Simulation summary

PET-OMat-S (machine-learned potential) gives GeSi2N4 in Pm, No. 6 (+1% equibiaxial strain in (100)) a volume per atom of 11 Å^3/atom.
PBEsol predicts that Hg3Sb2 in Pn-3m, No. 224 has a volume per atom of 31 Å^3/atom.
PET-MAD-S 1.6 (machine-learned potential) predicts that MgSnSiO5 in Amm2, No. 38 (+0.8% uniaxial strain parallel to [001]) has a volume per atom of 11 Å^3/atom.
MACE-MPA-0 (machine-learned potential) predicts that ZrTi3N4 in C2/m, No. 12 (+1% equibiaxial strain in (010)) has a volume per atom of 10 Å^3/atom.